In2AlNP2(11-20) in P3m1, 3.8 Å film / PBEsol / ionization energy 5.6 eV
Pt4SeS5Te2, sheet / PBE+D3(BJ) (remark: doubtful) / ionization energy 5.3 eV